r²SCAN gives As on In's site at the In core of the 90° Shockley partial in InP [F-43m] (Burgers vector 1/6⟨112⟩, line along ⟨110⟩, glide plane (111), core structure: glide set, with the double-period reconstruction, one defect per 16.7 Å of line) a d$_{NN}$(As) at the dislocation core, q = +2 of 2.36 Å, a q_Löwdin(As) at the dislocation core, defect charge q = +2 of 0.22 e, a distance from the dislocation core center to the most stable site, q = +2 of 3.0 Å and a percentage excess in Voronoi volume, in the pristine core, at its preferred site in charge state +2 of 8.8 %.